First-principles data

Calculations on Na2Hf2CBi2 (space group I4/mmm) with DFT-LDA yield a density of 8.79 g/cm³ and a density of states at the Fermi level of 0.31 per eV per atom.
Calculations on Pt2HfIn (space group Fm-3m) with r2SCAN meta-GGA yield a density of 15.92 g/cm³, an atomization energy per atom of 5.93 eV per atom and a density of states at the Fermi level of 0.467 per eV per atom.
With r2SCAN meta-GGA, we obtain for CsNbMoO6 (space group Cc, No. 9) a density of 4.85 g/cm³ and an atomization energy per atom of 5.84 eV per atom.
With r²SCAN+rVV10, we obtain for KSr3SbTe5 (space group R3m, No. 160) (NSP calculation) a density of 4.75 g/cm³, an atomization energy per atom of 3.54 eV per atom and a density of states at the Fermi level of 0.263 per eV per atom.
With r²SCAN+rVV10, we obtain for Mg2ZnBN3 (space group P63/mmc, No. 194) a density of 3.31 g/cm³ and an atomization energy per atom of 4.59 eV per atom.
Calculations on frankdicksonite (BaF2) with r²SCAN+rVV10 yield a density of 4.97 g/cm³, an energy above the lowest-energy combination of other phases of -835 meV atom⁻¹ and an atomization energy per atom of 5.56 eV per atom. Experimentally, BaF2 (Fm-3m) has a density of 4.89 g/cm³ (printed as specific gravity) and a cohesive energy of 366.7 kcal/mol.
With r2SCAN meta-GGA, we obtain for PdAs (space group P63/mmc, No. 194) a density of 8.64 g/cm³, an energy above the lowest-energy combination of other phases of 67 meV atom⁻¹, an atomization energy per atom of 3.78 eV per atom and a density of states at the Fermi level of 0.43 per eV per atom.
With r²SCAN+rVV10, we obtain for MgWO4 (space group Pbcn) a density of 7.18 g/cm³, an energy above the lowest-energy combination of other phases of 59 meV atom⁻¹ and an atomization energy per atom of 6.24 eV per atom. In experiments on MgWO4 (P2/c), the density is 6.89 g/cm³.
With r²SCAN+rVV10, we obtain for K3Rh(OH)6 (space group R-3c, No. 167) a density of 3.04 g/cm³, an energy above the lowest-energy combination of other phases of 6 meV atom⁻¹ and an atomization energy per atom of 3.81 eV per atom.
Calculations on LiTlSb2 (space group Pmmm, No. 47) with r²SCAN+rVV10 yield a density of 7.16 g/cm³, an energy above the lowest-energy combination of other phases of 48 meV atom⁻¹, an atomization energy per atom of 2.60 eV per atom and a density of states at the Fermi level of 0.26 per eV per atom.
Calculations on As2O2Cl6 (space group P21/c, No. 14) with r²SCAN+rVV10 yield a density of 2.85 g/cm³, an energy above the lowest-energy combination of other phases of -3 meV atom⁻¹ and an atomization energy per atom of 2.81 eV per atom.
Calculations on KNa2B3O6 (space group Cc, No. 9) with r2SCAN meta-GGA yield a density of 2.46 g/cm³ and an atomization energy per atom of 5.65 eV per atom.
Calculations on K3Sn3BiAs2 (space group Cmc21, No. 36) with r2SCAN meta-GGA yield a density of 4.53 g/cm³, an energy above the lowest-energy combination of other phases of 15 meV atom⁻¹ and an atomization energy per atom of 2.70 eV per atom.
With r²SCAN+rVV10, we obtain for KCdSn (space group P63/mmc) a density of 4.47 g/cm³, an energy above the lowest-energy combination of other phases of 128 meV atom⁻¹, an atomization energy per atom of 2.05 eV per atom and a density of states at the Fermi level of 0.45 per eV per atom.
With r2SCAN meta-GGA, we obtain for CaC6 (space group R-3m, No. 166) a density of 2.58 g/cm³, an energy above the lowest-energy combination of other phases of 35 meV atom⁻¹, an atomization energy per atom of 6.89 eV per atom and a density of states at the Fermi level of 0.20 per eV per atom.
Calculations on LiTaF6 (space group R-3, No. 148) with r2SCAN meta-GGA yield a density of 4.73 g/cm³.
Calculations on BeCN2 (space group Pc, No. 7) with r²SCAN+rVV10 yield a density of 2.31 g/cm³, an energy above the lowest-energy combination of other phases of -87 meV atom⁻¹ and an atomization energy per atom of 5.92 eV per atom.
With r²SCAN+rVV10, we obtain for KPb2SbTe4 (space group P63/mmc, No. 194) a density of 6.43 g/cm³, an energy above the lowest-energy combination of other phases of 5 meV atom⁻¹ and an atomization energy per atom of 3.04 eV per atom.
With r2SCAN meta-GGA, we obtain for LiOs2Be7Si2 (space group Cm, No. 8) a density of 7.35 g/cm³, an energy above the lowest-energy combination of other phases of 85 meV atom⁻¹, an atomization energy per atom of 4.75 eV per atom and a density of states at the Fermi level of 0.31 per eV per atom.
With r²SCAN+rVV10, we obtain for KFe2As2 (space group I4/mmm) a density of 4.73 g/cm³, an energy above the lowest-energy combination of other phases of -40 meV atom⁻¹, an atomization energy per atom of 3.73 eV per atom and a density of states at the Fermi level of 0.39 per eV per atom.
With r²SCAN+rVV10, we obtain for BeICl (space group Cmmm, No. 65) a density of 3.44 g/cm³ and an atomization energy per atom of 3.38 eV per atom.
Calculations on La5YF18 (space group C2, No. 5) with r2SCAN meta-GGA yield a density of 5.84 g/cm³, an energy above the lowest-energy combination of other phases of 12 meV atom⁻¹ and an atomization energy per atom of 6.14 eV per atom.
With r2SCAN meta-GGA, we obtain for Lu3YB4 (space group R-3m, No. 166) a density of 8.74 g/cm³, an energy above the lowest-energy combination of other phases of 56 meV atom⁻¹, an atomization energy per atom of 5.76 eV per atom and a density of states at the Fermi level of 0.44 per eV per atom.
With r2SCAN meta-GGA, we obtain for BaPtIn3 (space group I4mm) a density of 8.32 g/cm³, an energy above the lowest-energy combination of other phases of 2 meV atom⁻¹, an atomization energy per atom of 3.67 eV per atom and a density of states at the Fermi level of 0.49 per eV per atom.